Simulation summary

ordered Cd0.75Hg0.25S0.75Se0.25 (Amm2) by HSE12s → calculated lowest direct bandgap 1.513 eV, directional harmonic mean hole mass ⟨1/mh*⟩⁻¹ 0.344 m₀
SrMnSb2 (P4/nmm), (001) in-plane biaxial strain of -0.75% by hybrid DFT (HSE06) → magnetization M 0.00 Bohr magnetons per atom
Zr2W3TiC6 (P4mm), (100) in-plane biaxial strain of -1% by DFT (PBEsol) → density of states within about 0.4 eV of the Fermi energy 0.386 states/eV per atom, total energy per atom referenced to zero strain 3.971 meV/atom, avg. in-plane stress (+ = tension) -5.861 GPa
Ti6NbAl5 (Cmmm), +2.4% biaxial strain in the (010) plane, other dimensions held by hybrid DFT (HSE06) → calculated energy band gap 0.00 eV